Simulation summary

Compound & Case & Theory & Remark & Ground-state intrinsic atomic orbital charge q$_{IAO}$ of O [e] \\
\hline
In-terminated InAs(001)/HfO$_2$ heterostructure & O atom (bonded to 1 Si at 1.68 Å and 2 Hf at 2.15 to 2.40 Å; bonded to the added Si; 1.3 Å into the amorphous HfO2 from the interface) at an In dangling bond (backed by two As and one O) with Si in place of the In (charge +1; spin moment 1 μB; 0.1 Å into the InAs from the interface) in a stack & HSE & one small model of the interface & -0.88 \\